Calculated properties

crystal; symmetry; system; theory; surface energy [J/m2]
Cu₃Ba₂Se₂O₂(100); I4/mmm, No. 139; 8.0 Å film; MACE-MPA-0 (machine-learned potential); 0.48